{"formula": "gaseous Y(NH2)(NMe2)2", "case": "name: amidobis(dimethylamido)yttrium", "xc": "G0W0@ωB97X-D3(BJ)//ωB97X-D3(BJ)", "remark": "not checked against measurements", "ionisation energy of occupied level 7, counted from the highest, degenerate levels grouped [eV]": 13.5, "ionisation energy of occupied level 8, counted from the highest, degenerate levels grouped [eV]": 14.6, "ionisation energy of occupied level 9, counted from the highest, degenerate levels grouped [eV]": 15.0, "ionisation energy of occupied level 10, counted from the highest, degenerate levels grouped [eV]": 15.0, "ionisation energy of occupied level 11, counted from the highest, degenerate levels grouped [eV]": 15.3, "ionisation energy of occupied level 12, counted from the highest, degenerate levels grouped [eV]": 19.4}
{"formula": "the gas-phase protolysis In(CH3)3 + CH3CH(CH3)OH → In(CH3CH(CH3)O)(CH3)2 + CH4", "xc": "transition-state theory with Eckart tunneling on ωB97M-V//ωB97X-D3(BJ)", "remark": "this method missed its lab check on rates", "log₁₀[k_∞(100 °C)/(cm³ molec⁻¹ s⁻¹)]": -19.6, "log₁₀[k_∞(200 °C)/(cm³ molec⁻¹ s⁻¹)]": -18.9, "log₁₀[k_∞(300 °C)/(cm³ molec⁻¹ s⁻¹)]": -18.3, "log₁₀[k_∞(400 °C)/(cm³ molec⁻¹ s⁻¹)]": -17.9}
{"formula": "Q³ α-cristobalite SiO2(101) surface (4.9 SiOH nm⁻²)", "case": "band of the antisymmetric C-H stretch of CH3 bonded to Al (2 modes per cell) at the reacting site after the step O-SiMe3* + AlMe2(OiPr) → O-AlMe(OiPr)* + SiMe4 (earlier: SiMe3(NMe2) binds at O-H and loses NMe2 as HNMe2), lateral cell size 1.6 nm²", "xc": "rev-vdW-DF2", "remark": "such values missed their lab check in r2SCAN+rVV10; the product may have lower forms", "mean harmonic wavenumber weighted by IR intensity [cm⁻¹]": 2997}
{"formula": "surface-fluorinated monoclinic HfO2(001) bearing 7.6 bridging fluorine atoms per square nanometer", "case": "Ru atom (bonded to 10 C) of intact adsorbed Ru(EtCp)2, areal coverage of 0.95 per square nanometer", "xc": "PBEsol ΔSCF on r²SCAN+rVV10 geometries", "remark": "its lab check passed, but had no case like this; one of several forms of this termination; the surface is metastable, as it has a lower form; its calibration, in a metal, may not carry over; less sure for a transition metal in a compound", "E_B(Ru 3d5/2) (adsorbate-free surface E_vac = 0, calibrated to one experimental line) [eV]": 285.41}
{"formula": "m-ZrO2(-111) fluorinated to 18.0 F per nm²", "case": "reaction Zr* + 4 F* + 3 SiH4(g) → Zr vacancy + ZrH3F(g) + 3 SiH3F(g) at a top Zr atom (originally bonded to 6 F; already out on the surface, 6.4 Å from its lattice site), 1.33 nm² supercell with the surface rebuilt", "xc": "rev-vdW-DF2//r²SCAN+rVV10", "remark": "r2SCAN+rVV10 missed its lab check on which materials etch; the surface has many rebuilt forms, and lower ones may exist; the surface is metastable, as it has a lower form", "overall reaction energy, normalised to the number of atoms removed [eV]": 5.71}
{"formula": "tetragonal PbTiO3", "sg": "P4mm, no. 99", "case": "point defect C_O, 2c Wyckoff site, 2 Ti neighbors, mean distance 1.97 Å", "xc": "HSE06 hybrid DFT", "remark": "an unsure finite-size correction; the host's gap is unsure", "(6+/4+) charge transition level above the VBM [eV]": 1.41, "(6+/4+) charge transition level below the CBM [eV]": 1.70}
{"formula": "thermal ALD of Cu on Cu(111) from Cu(P(CH3)3)(acac), then N2H4", "case": "doses: 10 Pa for 2 s then 100 Pa for 10 s, with 5 s purges, acac: acetylacetonate", "xc": "a mean-field microkinetic model on rev-vdW-DF2 (worse than guessing on published processes)", "remark": "this model missed its lab check; the model has no sink for the precursor's carbon, so any that stays limits growth; self-limited growth, with solid C favoured; growth that counts as self-limited may still rise with the dose", "net Cu loading per cycle at T = 300 °C [atoms/nm²]": 4.1}
{"formula": "clean (110) surface of GaAs", "case": "reaction Ga(CH3)3(g) → Ga(CH3)2* + CH3* (dissociative adsorption; Ga(CH3)2 goes to the Sb atom and CH3 to the Ga atom) at two bonded surface atoms (bare Ga and bare Sb), 1.35 nm² slab cell", "xc": "rev-vdW-DF2//r²SCAN+rVV10", "remark": "not checked against measurements", "binding energy before reaction (negative if bound) [eV]": -0.64, "overall reaction energy, from the separated reactants to the product [eV]": -0.95}
{"formula": "the reaction Al(CH3)(Cp)* → Al(CH3)* + (Cp)* on Al-terminated D023-ZrAl3(110)", "xc": "optB88-vdW//rev-vdW-DF2", "remark": "the same calculation in rev-vdW-DF2 missed its lab check; no saddle, as the path falls straight to the products; the top lies below the separated reactants or products", "ΔE_max of the proposed path vs. adsorbed reactant [eV]": -0.06}
{"formula": "amorphous In-Ga-Zn-O (In:Ga:Zn = 1:2:1)", "case": "Ga atom (neighbours O at 1.88, 1.95, 1.99, 2.01 and 2.04 Å; nearest metal Ga at 2.96 Å; 1.82 Å from the defect) at an O vacancy (charge +1; the missing O was bonded to 3 Ga; nearest metals Ga at 1.8 Å, Ga at 1.9 Å, Ga at 2.2 Å, Zn at 2.8 Å and Ga at 3.5 Å)", "xc": "HSE06 on r²SCAN geometries", "remark": "not checked against measurements; a learned potential made the glass; this method's Ga and In couplings were 30 to 70% too small in two measured radicals; the isotropic part lacks core polarization; this form is never the stable one in HSE06", "Fermi contact term of the ⁶⁹Ga nucleus [MHz]": 97.0, "⁶⁹Ga hyperfine tensor eigenvalue closest to zero [MHz]": 82.0, "intermediate-magnitude principal component of the gallium-69 hyperfine interaction [MHz]": 83.0, "⁶⁹Ga hyperfine tensor eigenvalue of greatest magnitude [MHz]": 127}
{"formula": "Ba-doped m-Hf0.25Zr0.75O2 (P21/c), 6.25 cat% Ba, with 3.12% compensating O vacancies", "case": "σ = 0, single SQS configuration, Zr23Hf7Ba2O62", "xc": "HSE06 on r²SCAN+rVV10 geometries", "remark": "not checked against measurements", "relative energy with respect to the ferroelectric Pca2_1 phase [meV per formula unit]": -34.9}
{"formula": "cubic SrTiO3", "sg": "Pm-3m, no. 221", "case": "point defect Sc_Ti, using elemental reference phases for the atomic chemical potentials", "xc": "HSE06 hybrid DFT", "remark": "a hybrid suits this metal reservoir poorly; not checked against measurements", "formation energy (E_F = E_g/2) [eV]": 0.64, "favoured charge state with the Fermi energy at the middle of the band gap [e]": -1, "E_form at the VBM (q = +1) [eV]": 1.39, "E_form at the VBM (q = -1) [eV]": 2.31}